DFT results

Crystal	Case	Method	Remark	Core-level Rh 3d5/2 binding energy (from the Fermi level, calibrated to one measured line) [eV]	Core-level Rh 3d5/2 binding-energy shift (relative to the substrate's own line) [eV]
bare (111)-oriented rhodium surface	surface Rh atom (bonded to 9 Rh, and to O of the adsorbate; 0.1 Å above the adsorbate-free surface's top heavy atom) beside intact adsorbed HCOOH, coverage 1.01 × 10¹⁴ cm⁻²	PBEsol ΔSCF on r2SCAN+rVV10 geometries	at best metastable, as a reacted form is lower	307.06	-0.16